formula	symmetry	functional	result
TaRe2	P-3m1	PET-OMat-S (machine-learned potential)	formation enthalpy -0.06 eV per atom
RbS2Y	R-3m	PBEsol	G_VRH 28.86 GPa; E_Hill 71.76 GPa; C11 90.38 GPa; C12 24.90 GPa; C13 26.36 GPa
B2 OsTi	Pm-3m	AM05	K0 273 GPa
HfVNb2N4	P-6m2	PET-MAD-S 1.6 (machine-learned potential)	K0 260 GPa